## LaMnTiSn2 [I-4m2]
r²SCAN results
remark: doubtful
D(E) averaged from about 0.2 eV below to about 0.2 eV above E_F: 0.735 states/eV per atom
spin polarization near the Fermi level: -26.00 %
Hill shear modulus: 31.30 GPa
Hill Young's modulus E_H: 81.81 GPa
elastic stiffness c11: 101.4 GPa
elastic stiffness c12: 52.21 GPa

## PdCu4In [F-43m]
SCAN results
D(E) averaged from about 0.2 eV below to about 0.2 eV above E_F: 0.310 states/eV per atom

## HfNbMnFe [F-43m]
SG4 results
D(E) averaged from about 0.2 eV below to about 0.2 eV above E_F: 0.418 states/eV per atom
Fermi velocity averaged over the Fermi surface: 2.849 10⁵ m/s
Hill shear modulus: 87.68 GPa
Hill Young's modulus E_H: 231.0 GPa
elastic stiffness c11: 402.8 GPa
elastic stiffness c12: 114.6 GPa

## TiPdS2 [P-6m2]
PBEsol results
D(E) averaged from about 0.2 eV below to about 0.2 eV above E_F: 0.745 states/eV per atom
Fermi velocity averaged over the Fermi surface: 2.900 10⁵ m/s
Hill shear modulus: 36.02 GPa
Hill Young's modulus E_H: 96.77 GPa
elastic stiffness c11: 125.2 GPa
elastic stiffness c12: 50.99 GPa

## Pd5Cu [Cmmm]
PBEsol results
D(E) averaged from about 0.2 eV below to about 0.2 eV above E_F: 1.366 states/eV per atom

## SrNiGa2 [Cmcm]
r²SCAN results
D(E) averaged from about 0.2 eV below to about 0.2 eV above E_F: 0.554 states/eV per atom

## CaLaPt2Si4 [Amm2]
r²SCAN results
D(E) averaged from about 0.2 eV below to about 0.2 eV above E_F: 0.376 states/eV per atom
Hill shear modulus: 53.34 GPa
Hill Young's modulus E_H: 138.6 GPa
isotropic Poisson ratio (VRH): 0.299
v_L (polycrystal): 5.028 km/s
isotropic aggregate V_S: 2.691 km/s

## V2Ir3Cd [P4/mmm]
r²SCAN results
D(E) averaged from about 0.2 eV below to about 0.2 eV above E_F: 0.921 states/eV per atom